Computed values

## ZnTe in F-43m, Sn on Zn's site, neutral, Sn relaxed off the site, like an interstitial beside a vacancy
PBEsol results
tin–tellurium separation (3 closest Te atoms neighbouring Sn or its initial position): 2.90 angstrom
Sn–Te stretching force constant for the 3 nearest Te atoms among the neighbors of Sn and of its initial site: 4.1 eV/Å²
tin–zinc separation (3 closest Zn atoms neighbouring Sn or its initial position): 3.15 angstrom
Sn–Zn stretching force constant for the 3 nearest Zn atoms among the neighbors of Sn and of its initial site: 1.1 eV/Å²
tin–tellurium separation for the 4th closest Te in the combined coordination environment of Sn and its unrelaxed site: 4.11 angstrom
Sn–Te stretching force constant for the 4th nearest Te among the neighbors of Sn and of its initial site: 0.0 eV/Å²